Calculated properties

compound & symmetry & case & theory & nearest Cl–Zr separation [Å] & nearest Cl–Si separation [Å] \\
\hline
ZrSi2 & Cmcm & interstitial Cl, another low site, Cl takes a site of Si and pushes that atom out, Cl next to 2 Zr and 7 Si, host Si displaced off the lattice sites, 0.58 Å from the nearest ideal Si site & DFT (r2SCAN) & 2.45 & 2.57 \\